{"compound": "aqueous-phase ligand exchange [Zn(H₂O)₆]²⁺ + C₂H₂N₃⁻ → [Zn(C₂H₂N₃)(H₂O)₅]⁺ + H₂O", "system": "ligand, in any protonation state: 1,2,4-triazole", "method": "DLPNO-CCSD(T)/CBS//B3LYP-D4 plus ωB97M-V/SMD solvation with no outer waters", "remark": "the same calculation in ωB97M-V/SMD missed its lab check; the method's mean absolute error on like measurements is 9.5 log units", "log10 of the binding constant at 25 °C": 8.5}
{"compound": "a-GaZnO (Ga:Zn = 1:1)", "system": "Ga atom (neighbours O at 1.81, 1.84 and 1.85 Å; nearest metal Ga at 3.03 Å; 1.92 Å from the defect) at an O vacancy (charge +1; the missing O was bonded to 2 Ga and 1 Zn; nearest metals Ga at 1.9 Å, Ga at 1.9 Å, Ga at 3.5 Å, Ga at 3.6 Å and Zn at 3.6 Å)", "method": "HSE06 on r2SCAN geometries", "remark": "a learned potential made the glass; the structure isn't a minimum in HSE06; this form is never the stable one in HSE06", "net s spin on the atom (in its PAW sphere) [electrons]": 0.030, "net p spin on the atom (in its PAW sphere) [electrons]": 0.053, "net d spin on the atom (in its PAW sphere) [electrons]": 0.014}
{"compound": "Σ57 (445)[1-10] symmetric tilt grain boundary in fcc Ir", "method": "DFT (PBEsol)", "remark": "the same calculation in r2SCAN missed its lab check", "grain boundary energy [J/m²]": 1.517}
{"compound": "AlN(10-10), with one F on each top Al and one H on each top N", "system": "etch step *AlF + *NH + HF(g) + H2O(g) → *AlF-F + *NH-H + H2O(g) (HF splitting its H-F bond over AlF and NH, with H2O as the proton's relay), 0.93 nm² cell", "method": "transition-state theory on HSE06-D3(BJ)//r2SCAN+rVV10", "remark": "not checked against measurements; the products lie above the transition state", "log10 of the rate constant of crossing the barrier in s⁻¹ (from the adsorbed state, 25 °C)": -15.6, "log10 of the rate constant of crossing the barrier in s⁻¹ (from the adsorbed state, 250 °C)": -4.2, "log10 of the rate constant of crossing the barrier in s⁻¹ (from the adsorbed state, 600 °C)": 1.9}
{"compound": "Si-I", "system": "boron–germanium defect pair (B_Si–Ge_Si), charge -1, atom: Si with 1 B at 2.07 Å and 3 Si at 2.38 to 2.39 Å, 2.1 Å from the defect", "method": "HSE06 ΔSCF on r2SCAN geometries", "remark": "such values missed their lab check; one k-point can split like atoms by about 0.3 eV; the frozen core may make Si's shifts 10 to 20% too large", "core-level Si 2p binding-energy shift (relative to the perfect crystal) [eV]": -0.33}
{"compound": "electron-attachment-induced dissociation of gaseous MoBr into Br⁻ and a neutral molybdenum atom", "method": "r2SCAN-D4//ωB97X-D3(BJ)", "remark": "not checked against measurements", "thermochemical threshold energy at 0 K [eV]": -0.11}
{"compound": "hydroxylated (101) face of α-cristobalite (SiO₂) bearing 4.9 Q³ silanols per nm²", "system": "etch step (*O)3SiCl + HF(g) → (*O)3SiF + HCl(g) (HF replacing Cl), 1.63 nm² cell", "method": "r2SCAN+rVV10", "Si-F distance at the transition state (a bond that the reaction forms) [Å]": 1.93, "Cl-H distance at the transition state (a bond that the reaction forms) [Å]": 1.67, "F-H distance at the transition state (a bond that the reaction breaks) [Å]": 1.05, "Si-Cl distance at the transition state (a bond that the reaction breaks) [Å]": 2.38, "lower bound on the transition state's imaginary frequency [cm-1]": 247}
{"compound": "O vacancy with added H near the interface of La-doped HfO2/SiO2 on Si(001)", "system": "0.2 Å into the amorphous HfO2 from interface 2, the first interface of SiO2 with HfO2", "method": "HSE06 hybrid DFT", "remark": "one site in one model; the passivant doesn't stay bonded at the defect; includes a wider rearrangement of the stack; its depth differs with its charge; this method missed its lab check", "transition level above valence band of Si (+3/+1) [eV]": 0.61}